RPBE predicts that an isolated Cu adatom on Al(111) with 25% In in the top layer (remark: not checked against measurements; the adatom is metastable, as it's lower once it enters or rearranges the surface; the added element's arrangement is assumed) has an activation barrier for atomic exchange between the adatom and the surface layer of 0.337 eV.

r²SCAN+rVV10 predicts that a single W adatom on Cu(100) with Ni in a quarter of its top layer (remark: not checked against measurements; a lower route may have been missed; probably depends on the cell's size; functionals disagree on its spin; the added element's arrangement is assumed) has an activation barrier for atomic exchange between the adatom and the surface layer of 0.506 eV.